Calculated properties

Calculations on Al₅Co₂Ni₂Pt (I4mm, #107) with mBEEF (remark: doubtful: it includes the strain energy of another functional's geometry) yield a total energy minus that of the P4mm configuration in which 9% of pairs are unlike of -12.71 meV atom⁻¹.